Calculated properties

| compound | space group | theory | density of states within about 0.2 eV of the Fermi level [states/eV per atom] |
|---|---|---|---|
| Nb2Co3Al | P4/mmm | PBEsol | 0.889 |
| Ca5Tl4Sn | P4/mmm | HSE06 | 0.442 |